Simulation summary

With HSE, we obtain for neutral S<sub>i</sub> in Y<sub>3</sub>SeS<sub>2</sub> in No. 164 (vs. pure elements, 24 atoms/cell) (remark: doubtful: it includes the strain energy of another functional's geometry) an E<sub>f</sub> of 1.09 eV.
Calculations on neutral v<sub>Bi</sub> (site 1 of 3) in magnesium bismuth oxide MgBi<sub>4</sub>O<sub>8</sub> in No. 2 (vs. pure elements, 26 atoms/cell) with HSE (remark: doubtful: it includes the strain energy of another functional's geometry) yield an E<sub>f</sub> of 6.62 eV.
Calculations on neutral v<sub>Mg</sub> (next to 2 Ga and 10 Mg) in Mg-Cr-Ga compound Mg<sub>14</sub>CrGa in No. 187 (vs. pure elements, 32 atoms/cell) with LDA (remark: doubtful: it includes the strain energy of another functional's geometry) yield an E<sub>f</sub> of 0.92 eV.
Calculations on neutral Se<sub>In</sub> (next to 1 Se and 5 Te) in In<sub>4</sub>Ga<sub>3</sub>Te<sub>6</sub>Se in No. 2 (vs. pure elements, 28 atoms/cell) with r²SCAN yield an E<sub>f</sub> of 1.07 eV.
Calculations on neutral Li<sub>i</sub> in BeB<sub>2</sub>C<sub>2</sub> in No. 59 (vs. pure elements, 40 atoms/cell) with rev-vdW-DF2 (remark: doubtful: it includes the strain energy of another functional's geometry) yield an E<sub>f</sub> of 0.07 eV.
With rVV10, we obtain for a neutral Te vacancy (site 3 of 4) in WMo2VTe8 in Pmm2 (24-atom cell, from the pure elements) (remark: doubtful: the cell, or its vacuum, may be too small for this result) an E<sub>f</sub> of 1.74 eV.
Calculations on neutral In<sub>Ca</sub> in Ca-Au-In-Al compound Ca<sub>2</sub>Au<sub>3</sub>InAl<sub>4</sub> in No. 115 (vs. pure elements, 30 atoms/cell) with GGA-PBEsol yield an E<sub>f</sub> of 2.33 eV.
Calculations on a neutral Sc vacancy (11-fold site) in Sc4Ir2Pt in R-3m (28-atom cell, from the pure elements) with r²SCAN yield an E<sub>f</sub> of 3.24 eV.
Calculations on neutral Te<sub>Se</sub> (site 3 of 4) in Zr<sub>3</sub>SSe<sub>4</sub>Te in No. 156 (vs. pure elements, 36 atoms/cell) with HSE06+D3(BJ) (remark: doubtful: it includes the strain energy of another functional's geometry) yield an E<sub>f</sub> of 0.70 eV.
Calculations on a neutral S-on-Se antisite (site 1 of 3) in Pb8Sn2S5Se5 in P-1 (40-atom cell, from the pure elements) with optB88-vdW (remark: doubtful: it includes the strain energy of another functional's geometry) yield an E<sub>f</sub> of -0.32 eV.
With PET-OMat-S (machine-learned potential), we obtain for a neutral Ni interstitial in La4Pt3Ni in Pmm2 (32-atom cell, from the pure elements) an E<sub>f</sub> of 0.27 eV.
Calculations on a neutral Zr vacancy (site 1 of 2) in Zr3Pd12In in P4/mmm (32-atom cell, from the pure elements) with SG4 (remark: doubtful: it includes the strain energy of another functional's geometry) yield an E<sub>f</sub> of 5.26 eV.
With rVV10, we obtain for neutral v<sub>Se</sub> (site 7 of 7) in WMo<sub>3</sub>Se<sub>7</sub>Te in No. 6 (vs. pure elements, 24 atoms/cell) an E<sub>f</sub> of 2.81 eV.
With HSE, we obtain for neutral v<sub>Ga</sub> (4-fold site) in Ca-Zn-Ga-Al compound Ca<sub>2</sub>ZnGa<sub>3</sub>Al<sub>4</sub> in No. 115 (vs. pure elements, 30 atoms/cell) (remark: doubtful: it includes the strain energy of another functional's geometry) an E<sub>f</sub> of 1.01 eV.
With TPSS, we obtain for a neutral Sn-on-Ge antisite (next to 3 Ge and 1 Sn) in Sn2Ge3 in I41 (30-atom cell, Sn-rich) (remark: doubtful: it includes the strain energy of another functional's geometry) an E<sub>f</sub> of 0.22 eV.
Calculations on neutral Co<sub>Ti</sub> (next to 10 Al and 2 Co) in Ti-Co-Al compound Ti<sub>3</sub>CoAl<sub>8</sub> in No. 10 (vs. pure elements, 24 atoms/cell) with SevenNet-0 (machine-learned potential) yield an E<sub>f</sub> of 0.65 eV.